In2GaAlSe4 (space group P3m1), carriers: electrons
functional: PBEsol, with HSE06's band energies
electron mobility along the highest-mobility axis (full matrix elements): 580 cm²/(V s)
in-plane (basal) mobility of electrons in a uniaxial crystal: 580 cm²/(V s)
mobility of electrons along the unique axis c of a uniaxial crystal: 420 cm²/(V s)
weighted electron mobility μ(m*_DOS/me)^(3/2): 38 cm²/(V s)
τm (electrons): 54 fs
abs(S) at ne = 10¹⁸ cm⁻³ (same model): 240 μV K⁻¹

chernovite (YAsO4)
functional: r2SCAN
crystal density: 4.81 g/cm^3
energy relative to competing phases: -191 meV atom⁻¹
atomization energy per atom: 5.68 eV per atom
experiment: density = 4.866 g/cm³ (chernovite, single crystal, calculated from X-ray cell)